Calculated properties

| Compound | Space group | Functional | Result |
|---|---|---|---|
| AlZr2Mg | P4/mmm | r2SCAN | free-carrier plasma energy without interband screening 3.77 eV; smallest principal value of unscreened ħω_p 2.13 eV; lowest plasmon excitation energy 15.39 eV; LSPR quality factor −ε′/ε″ (λ = 633 nm) 0.06; absorptance averaged over the solar spectrum in the opaque limit 43 %; visible light transmittance of a 10 nm film 23 % |
| Al2NiMn | P4/mmm | r2SCAN | free-carrier plasma energy without interband screening 6.18 eV; smallest principal value of unscreened ħω_p 5.66 eV; lowest plasmon excitation energy 18.28 eV; absorptance averaged over the solar spectrum in the opaque limit 44 %; visible light transmittance of a 10 nm film 30 %; spectral extent of optical hyperbolicity 0.00 eV |
| GaZnMg6 | Amm2 | r2SCAN | free-carrier plasma energy without interband screening 6.42 eV; smallest principal value of unscreened ħω_p 6.31 eV; lowest plasmon excitation energy 11.75 eV; LSPR quality factor −ε′/ε″ (λ = 633 nm) 1.9; absorptance averaged over the solar spectrum in the opaque limit 14 %; visible light transmittance of a 10 nm film 16 % |
| AlPd4Sr4 | P4_2/n | r2SCAN | free-carrier plasma energy without interband screening 2.58 eV; smallest principal value of unscreened ħω_p 2.13 eV; lowest plasmon excitation energy 6.51 eV; LSPR quality factor −ε′/ε″ (λ = 633 nm) 0.50; absorptance averaged over the solar spectrum in the opaque limit 41 %; visible light transmittance of a 10 nm film 46 % |